monoclinic Sc-Pt-Al compound ScPt₂Al₂ in P2₁/m, no. 11; r2SCAN; bandgap calculated with spin–orbit coupling (SOC) 0.00 eV